First-principles data

At the DFT-r2SCAN level, rhombohedral CuGePSe [R3m, No. 160] shows a volume per atom of 20 Å³/atom.

According to DFT-r2SCAN, cubic Co$_{3}$Si [Fm$\bar{3}$m, No. 225] has a volume per atom of 11 Å³/atom.

According to DFT-r2SCAN, rhombohedral Al$_{2}$Te$_{6}$Zn$_{3}$ [R3, No. 146] has a volume per atom of 30 Å³/atom.

According to DFT-r2SCAN, Mg3Se2S [Cc] has a volume per atom of 25 Å³/atom.

At the DFT-r2SCAN level, Zr3GaN [Cmcm] shows a volume per atom of 17 Å³/atom.